Computed values

Pd8GaSn2 [Immm], 119Sn Mössbauer spectrum by r2SCAN => chemical isomer shift of tin relative to SnO2 or CaSnO3 1.47 mm/s, Sn Mössbauer ΔEQ 0.49 mm/s, EFG Vzz (Sn) -5.93 ×10²¹ V/m², EFG asymmetry parameter η at the Sn site 0.06
V4GaSn [P4/mmm], tin-119 Mössbauer spectra by r2SCAN => chemical isomer shift of tin relative to SnO2 or CaSnO3 1.60 mm/s, Sn Mössbauer ΔEQ 1.00 mm/s, EFG Vzz (Sn) -12.1 ×10²¹ V/m², EFG asymmetry parameter η at the Sn site 0.00